Computed values

LaPb2TaO6 (I4/m) by DFT (PBEsol) -> formation enthalpy -2.30 eV/atom
TiPd2NiGe2 (P-4m2) by rMS-RPBEl (remark: doubtful: it includes the strain energy of another functional's geometry) -> formation enthalpy -0.39 eV/atom
LaZnAlGaSn (P4mm) by DFT (PBEsol) -> formation enthalpy -0.41 eV/atom
SrMg2Au2Si2 (R-3m) by rSCAN (remark: doubtful: it includes the strain energy of another functional's geometry) -> formation enthalpy -0.54 eV/atom